* GeSi3 (space group No. 59): MN12-SX calculated band gap 0.99 eV